1. monoclinic ZrO2 [P21/c], Te on O's site, charge +1, spin 1/2, on the O site with 3 Zr at a mean 2.09 Å, about C1 symmetry, nucleus: O with 3 Zr at 2.05 to 2.18 Å, 3.24 Å from the atom with the most spin: PBEsol on HSE06 geometries (remark: this charge is never the stable one) isotropic ¹⁷O hyperfine coupling a -4.42 MHz, axial ¹⁷O hyperfine coupling b (A∥ = a + 2b) -2.48 MHz, quadrupole coupling eQVzz/h of ¹⁷O -0.69 MHz, net spin on the atom (in its Voronoi cell) 0.027 electrons
2. zinc-blende ZnTe, substitutional Fe on the Zn site (Fe_Zn), M_tot = 4 μ_B at q = 0, M_tot = 3 μ_B at q = -1: HISS + one-dimensional multiphonon theory with HSE06 coupling (remark: other routes probably dominate; depends on where the coupling is taken; such values missed their lab check badly, and real capture can be far faster) direct multiphonon capture cross-section at 300 K (electron capture at charge 0) 1.2e-24 cm²
3. Zr on Ru's site in amorphous Ru50Ta50, mean over sites: RPBE on r2SCAN geometries (remark: the same calculation in r2SCAN missed its lab check; a learned potential made the glass; some hops differ from the host atom's; only 1 site gave a value; sites were chosen for an easy hop of the host's atom) activation energy of the vacancy hop relative to Ru's own (barrier difference less binding) -1.01 eV
4. amorphous mixed oxide of indium, gallium and zinc in the atomic proportions 1:4:1, Ga atom (bonded to 4 O; 3.47 Å from the defect) at an O vacancy (charge +2; the missing O was bonded to 3 Ga; nearest metals Ga at 2.4 Å, Ga at 2.7 Å, Ga at 2.9 Å, Ga at 3.3 Å and Ga at 3.5 Å): LAK on r2SCAN geometries (remark: such values missed their lab check; a learned potential made the glass) quadrupole coupling C_Q of ⁷¹Ga 13.2 MHz
5. tetragonal zirconium silicate [I4_1/amd], complex of substitutional F on the O site and substitutional P on the Si site (F_O–P_Si), charge -1, spin 1/2, about C1 symmetry, nucleus: Zr with 7 O at 2.14 to 2.33 Å and 1 F at 2.18 Å, with the most spin: DD-PBE0 on HSE06 geometries (remark: hardly checked against measurements for such a metal; this charge is never the stable one; much of the isotropic part may be the PAW potential's error; the isotropic part is numerically unsure by about 3 MHz; the orbital term is left out, and may be large; the isotropic part lacks core polarization) isotropic ⁹¹Zr hyperfine coupling a 74.8 MHz
6. Si–Si bond scission by OH⁻ in water for the silicon model cluster SiF3–SiH(SiH3)2, 3 additional explicit waters, etchant concentration 1 mol/L, associative mechanism, alternative to the lowest-energy path located: r2SCAN-D4/SMD//B3LYP-D4 (remark: this method missed its lab check; rough, as a constrained structure stands in for a saddle) Gibbs energy barrier at 25 °C (largest rise from the reactants or any minimum reached first) 49.5 kJ/mol
7. the aqueous cleavage of the Si-Br bond of Si(SiH3)3-Br (a cluster model of silicon after a halogen's etch) by OH⁻, 6 further explicit waters, etchant at 1 mol/L, direct path with no adduct: r2SCAN-D4/SMD//B3LYP-D4 (remark: this method missed its lab check) Gibbs energy of the reactant complex relative to the separated reactants (25 °C) 31.4 kJ/mol, Gibbs energy of the product complex relative to the separated reactants (25 °C) -81.8 kJ/mol
8. gas-phase protolysis Pt(CH3)2(cod) + (CH3)2NNH2 → Pt(CH3N(CH3)NH)(CH3)(cod) + CH4, cod: 1,5-cyclooctadiene: PW6B95-D3(BJ)//ωB97X-D3(BJ) (remark: the same calculation in ωB97M-V missed its lab check on transition metals' reaction enthalpies) reaction enthalpy at 298 K -43.3 kJ/mol
9. the reaction NiCp(NO)(g) → Ni(s) + 5/2 C2H2(g) + NO(g): optB88-vdW//rev-vdW-DF2 (remark: this method missed its lab check, putting depositions too far uphill) electronic reaction energy 6.05 eV, reaction free energy with each gas at 1 bar (200 °C) 3.78 eV, reaction free energy with each gas at 1 bar (300 °C) 3.36 eV, reaction free energy with each gas at 1 bar (400 °C) 2.94 eV
10. supported Ti_5 cluster on bare c-TaN(100) with a distorted substrate, most stable configuration found, no reaction with the surface: GGA-PBEsol (remark: the same calculation in r2SCAN+rVV10 missed its lab check; the intact adatom is only metastable; a larger cell may hold a lower, longer shape; rests on an intact structure that is metastable against reacting with the surface; a soft, vacancy-free slab, unlike the real crystal) binding energy per atom against isolated adatoms (positive if bound) 1.11 eV, energy to detach one atom as an isolated adatom 1.04 eV
11. Si(100)-(2×1), with one Br on each dimer atom, one impact of a neutral 50 eV Ar atom, incident along the normal, aimed at a point 0.1 Å from the highest Si atom, on a line that passes 0.77 Å from Br 2.1 Å above the top and 0.10 Å from Si at the top, slab at 0 K: r2SCAN molecular dynamics (remark: one trajectory, not a mean) greatest depth of the Ar (below the host's highest atom, negative above it) -2.43 Å, closest approach of the projectile to any Br atom 1.45 Å, closest approach of the projectile to any Si atom 2.62 Å, greatest recoil energy of any of the slab's Si atoms 3.11 eV, greatest recoil energy of any of the slab's Br atoms 24.24 eV
12. amorphous In2O3, one H2O molecule, at one cell's lowest site, centred 1.82 Å from the nearest atom of the undisturbed glass, closest contact H to O 1.30 Å: rev-vdW-DF2 on r2SCAN+rVV10 geometries (remark: not checked against measurements; a learned potential made the glass; for the intact gas, which may also react with the glass; a lower site may be missing) solution energy (from the free gas, negative if bound) 0.43 eV
13. Mo-site K in amorphous Mo2C, mean of the per-site values: RPBE on r2SCAN geometries (remark: not checked against measurements; a learned potential made the glass) substitution energy (against bulk K and bulk Mo) 5.40 eV
14. cubic cobalt disilicide [Fm-3m], cleavage fracture along a (111) sheet of C_i defects, CaF2-type structure, C areal density 2.05 nm⁻² or 1 per 4 in-plane primitive cells, neutral supercell, cut between layers spaced 1.53 Å, Si outermost on both faces, C residing on the relaxed cleaved surface: r²SCAN work function (of the face with C) 4.77 eV
15. amorphous mixed oxide of indium, gallium and zinc in the atomic proportions 3:1:1, O atom (bonded to 1 In, 2 Ga and 1 Zn; 2.67 Å from the defect) at an O vacancy with one H 2.9 Å away (charge -1; as H on metal; the missing O was bonded to 2 In, 1 Ga and 1 Zn; the metals nearest to the vacant site are Ga at 1.4 Å, In at 2.0 Å, In at 2.2 Å, Zn at 2.4 Å and Ga at 3.2 Å): r²SCAN (remark: such values missed their lab check; a learned potential made the glass; the structure isn't a minimum in HSE06; it may ionize in a larger cell; metals trap two of the electrons, and in HSE06 such forms are almost never as stable as charge +1; the sign means little, as η is near 1) quadrupole coupling C_Q of ¹⁷O -2.89 MHz, field-gradient asymmetry η 0.97
16. amorphous In-Ga-Zn oxide (In:Ga:Zn = 2:1:2), In atom (with a share of the trapped electrons; neighbours O at 2.11, 2.17, 2.22 and 2.31 Å; nearest metal In at 2.84 Å; 2.1 Å from the defect) at an O vacancy with one H 2.9 Å away (charge -1; as H on metal; the missing O was bonded to 2 Ga and 1 Zn; the metals nearest to the vacant site are In at 2.1 Å, In at 2.1 Å, Zn at 2.2 Å, Zn at 3.3 Å and Ga at 3.4 Å): LAK ΔSCF on r2SCAN geometries (remark: not checked against measurements; a learned potential made the glass; it may ionize in a larger cell; metals trap two of the electrons, and in HSE06 such forms are almost never as stable as charge +1; includes a lasting rearrangement of the glass; without the cell's charged background, about 0.2 eV higher per unit of positive charge) core-level In 3d binding-energy shift (relative to its element's mean in the defect-free film) -0.28 eV
17. single Ne atom on a pristine freestanding 1H-MoTe2 monolayer: transition-state theory on RPBE-D3(0) on r2SCAN+rVV10 geometries (remark: not checked against measurements; rough, by a factor of ten or more; no tunnelling) log10 of the rate of crossing the barrier through the sheet in s⁻¹ (per opening, from the gas at 1 bar, 25 °C) -91.9, log10 of the rate of crossing the barrier through the sheet in s⁻¹ (per opening, from the gas at 1 bar, 400 °C) -37.3
18. cubic nickel disilicide [Fm-3m], substitutional Cd on the Ni site (Cd_Ni): PBEsol on r2SCAN geometries (remark: not checked against measurements) solution energy (against bulk Cd and bulk Ni) 4.91 eV
19. clean β-Si3N4 (0001) surface after reconstruction, one impact of a neutral 25 eV C atom, incidence ⊥ surface, N 1.78 Å off the incident axis at depth 0.8 Å, Si 0.46 Å off it at depth 1.9 Å, slab T = 0 K, depth from the top host atom (+ below, − above): r2SCAN molecular dynamics (remark: one trajectory, not a mean) depth of the projectile (at 0.4 fs) -1.76 Å, depth of the projectile (at 3.6 fs) -1.13 Å, depth of the projectile (at 6.7 fs) -0.50 Å, depth of the projectile (at 9.8 fs) 0.13 Å, depth of the projectile (at 13.4 fs) 0.77 Å, depth of the projectile (at 14.5 fs) 0.86 Å
20. amorphous Al3O3N, reaction Al-O + NH3 → Al-NH2 + H-O of one molecule with one Al-O bond, at one 1.86 Å bond picked as typical, with the attacked Al bonded to 5 O and 1 N, and the leaving O to 3 Al at angles of 129° and 140° to the bond: transition-state theory on r2SCAN+rVV10 (remark: not checked against measurements; a learned potential made the glass; other bonds change too; may be several orders of magnitude too high; the search is unsure in glasses with a metal; rough, as the saddle's unstable mode wasn't resolved; includes a lasting rearrangement of the glass; no tunnelling or back reaction) log10 of the rate per bond in s⁻¹ (in equilibrium with the gas at 1 bar, 25 °C) -55.8
21. protolysis reaction MoF6(g) + CH3C(O)OH(g) → Mo(CH3C(O)O)F5(g) + HF(g): PBE0-D3(BJ)//ωB97X-D3(BJ) (remark: the same calculation in ωB97M-V missed its lab check on transition metals' reaction enthalpies) reaction enthalpy at 298 K 27.6 kJ/mol
22. Al(CH3) on RuAl(110) with mixed Al/Ru termination, 1.01 nm² surface supercell: optB88-vdW//rev-vdW-DF2 (remark: not checked against measurements; lies above a mixture of thinner and denser layers in rev-vdW-DF2) mean formation energy per adsorbate (2.0 per nm², against Al(s), CH4(g) and H2(g)) -1.19 eV, mean formation energy per adsorbate (3.9 per nm², against Al(s), CH4(g) and H2(g)) -1.27 eV, mean formation energy per adsorbate (5.9 per nm², against Al(s), CH4(g) and H2(g)) -1.33 eV
23. bilayer of GaSe-type GaInS2 (S-In-Ga-S from the bottom) on SnS2 in AbC BaaB stacking, stacking written from the bottom layer up, anion sites capitalized, lattice mismatch fully accommodated by strain: r2SCAN+rVV10 (remark: not checked against measurements) valence band maximum relative to the vacuum above (at 0.28 of the way from Γ to K) -6.333 eV, share of the valence band maximum on layer 1 from the bottom 14 %, share of the valence band maximum on layer 2 from the bottom 86 %, conduction band minimum relative to the vacuum above (at M) -4.824 eV, share of the conduction band minimum on layer 1 from the bottom 98 %, share of the conduction band minimum on layer 2 from the bottom 2 %
24. amorphous mixed oxide of indium, gallium and zinc in the atomic proportions 2:3:1, In atom (neighbours O at 2.11, 2.22, 2.27 and 2.42 Å; nearest metal Zn at 3.22 Å; 2.07 Å from the defect) with the most spin in its sphere at an O vacancy holding one H (charge 0; as H on metal; the missing O was bonded to 1 In, 1 Ga and 1 Zn; nearest metals Ga at 1.9 Å, Zn at 2.0 Å, In at 2.1 Å, In at 3.2 Å and In at 3.2 Å): LAK on r2SCAN geometries (remark: not checked against measurements; a learned potential made the glass; it may ionize in a larger cell; the isotropic part lacks core polarization; this form is never the stable one in HSE06) isotropic ¹¹⁵In hyperfine coupling 8297 MHz, principal ¹¹⁵In hyperfine value (smallest in size) 8214 MHz, principal ¹¹⁵In hyperfine value (middle in size) 8217 MHz, principal ¹¹⁵In hyperfine value (largest in size) 8460 MHz